C8 Fe1 O8 Os1 in C2/m / r2SCAN (remark: doubtful: it includes the strain energy of another functional's geometry) / energy of mixing from OsC4O4 and FeC4O4 in the Ibam structure: -0.098 meV/atom